Simulation summary

Ru5Ir (P-62m)
functional: r²SCAN
colour CIELAB (L*): 87
colour CIELAB (a*): -2
colour CIELAB (b*): -2
colour CIELAB (C*): 3

NbFe4Zn (F-43m)
functional: r²SCAN
colour CIELAB (L*): 81
colour CIELAB (a*): -1
colour CIELAB (b*): 5
colour CIELAB (C*): 5

SnAu2Ag4 (#12)
functional: r²SCAN
colour CIELAB (L*): 87
colour CIELAB (a*): -1
colour CIELAB (b*): 5
colour CIELAB (C*): 5

Al4InAu3Ba2 (#115)
functional: r²SCAN
colour CIELAB (L*): 81
colour CIELAB (a*): -1
colour CIELAB (b*): 9
colour CIELAB (C*): 9

InNi4Mg3 (#123)
functional: r²SCAN
colour CIELAB (L*): 75
colour CIELAB (a*): 5
colour CIELAB (b*): 10
colour CIELAB (C*): 11

NiCo2MgC (#123)
functional: r²SCAN
colour CIELAB (L*): 78
colour CIELAB (a*): 0.00
colour CIELAB (b*): 8
colour CIELAB (C*): 8

dichromium carbide (#162)
functional: r²SCAN
colour CIELAB (L*): 80
colour CIELAB (a*): 0.00
colour CIELAB (b*): 1
colour CIELAB (C*): 1

VMo2Rh3 (Cmmm)
functional: r²SCAN
colour CIELAB (L*): 85
colour CIELAB (a*): 1
colour CIELAB (b*): 0.00
colour CIELAB (C*): 1

CuLa4N (#59)
functional: r²SCAN
colour CIELAB (L*): 77
colour CIELAB (a*): -2
colour CIELAB (b*): 6
colour CIELAB (C*): 6

AlIr4MgSc2 (#123)
functional: r²SCAN
colour CIELAB (L*): 80
colour CIELAB (a*): 1
colour CIELAB (b*): 17
colour CIELAB (C*): 17

PdCrP (#189)
functional: r²SCAN
colour CIELAB (L*): 75
colour CIELAB (a*): 0.00
colour CIELAB (b*): 1
colour CIELAB (C*): 1

AgCu4Er (#216)
functional: r²SCAN
colour CIELAB (L*): 82
colour CIELAB (a*): -5
colour CIELAB (b*): 6
colour CIELAB (C*): 8

Al4Cu4Ba3 (#217)
functional: r²SCAN
colour CIELAB (L*): 78
colour CIELAB (a*): 3
colour CIELAB (b*): 3
colour CIELAB (C*): 4

AgPtPdSb (#216)
functional: r²SCAN
colour CIELAB (L*): 72
colour CIELAB (a*): -10
colour CIELAB (b*): -9
colour CIELAB (C*): 14

TlLa2Ge2 (#127)
functional: r²SCAN
colour CIELAB (L*): 77
colour CIELAB (a*): 2
colour CIELAB (b*): 2
colour CIELAB (C*): 3

ScPd5P (P4/mmm)
functional: r²SCAN
colour CIELAB (L*): 83
colour CIELAB (a*): -5
colour CIELAB (b*): 7
colour CIELAB (C*): 8

VRhGa2 (P4/mmm)
functional: r²SCAN
colour CIELAB (L*): 78
colour CIELAB (a*): 0.00
colour CIELAB (b*): 1
colour CIELAB (C*): 1

Au2PtCa3 (#65)
functional: r²SCAN
colour CIELAB (L*): 82
colour CIELAB (a*): -5
colour CIELAB (b*): 8
colour CIELAB (C*): 10

telluronevskite (Bi3TeSe2) (#164)
functional: r2SCAN+rVV10
colour CIELAB (L*): 82
colour CIELAB (a*): -2
colour CIELAB (b*): -4
colour CIELAB (C*): 5

Zn4Au4Zr3 (#71)
functional: r²SCAN
colour CIELAB (L*): 82
colour CIELAB (a*): -1
colour CIELAB (b*): 3
colour CIELAB (C*): 3

Y4NiRh (C2/c)
functional: r²SCAN
colour CIELAB (L*): 75
colour CIELAB (a*): 1
colour CIELAB (b*): 2
colour CIELAB (C*): 2

Pt5Ge (#12)
functional: r²SCAN
colour CIELAB (L*): 85
colour CIELAB (a*): -1
colour CIELAB (b*): 6
colour CIELAB (C*): 6

Hf3N2 (#160)
functional: r²SCAN
colour CIELAB (L*): 74
colour CIELAB (a*): 2
colour CIELAB (b*): 16
colour CIELAB (C*): 16

In2PdTi (#123)
functional: r²SCAN
colour CIELAB (L*): 72
colour CIELAB (a*): 1
colour CIELAB (b*): 0.00
colour CIELAB (C*): 1

Rh3PdAl4 (P4/mmm)
functional: r²SCAN
colour CIELAB (L*): 75
colour CIELAB (a*): 2
colour CIELAB (b*): 10
colour CIELAB (C*): 10

La4BiAs2Se (P2/m)
functional: r2SCAN+rVV10
colour CIELAB (L*): 63
colour CIELAB (a*): 0.00
colour CIELAB (b*): -2
colour CIELAB (C*): 2

Mg2ZrIn4Sn (I4/mmm)
functional: r²SCAN
colour CIELAB (L*): 88
colour CIELAB (a*): -1
colour CIELAB (b*): 1
colour CIELAB (C*): 1

Ga5Rh6Y (#65)
functional: r²SCAN
colour CIELAB (L*): 74
colour CIELAB (a*): -1
colour CIELAB (b*): -1
colour CIELAB (C*): 1

BiGa4 (#74)
functional: r²SCAN
colour CIELAB (L*): 94
colour CIELAB (a*): 0.00
colour CIELAB (b*): -1
colour CIELAB (C*): 1

Zn2Ag5 (#15)
functional: r²SCAN
colour CIELAB (L*): 96
colour CIELAB (a*): -1
colour CIELAB (b*): 7
colour CIELAB (C*): 7

Mg3Pd3Ga (R-3m)
functional: r²SCAN
colour CIELAB (L*): 87
colour CIELAB (a*): -1
colour CIELAB (b*): 23
colour CIELAB (C*): 23

osmium disilicide (#12)
functional: r²SCAN
colour CIELAB (L*): 71
colour CIELAB (a*): 0.00
colour CIELAB (b*): -4
colour CIELAB (C*): 4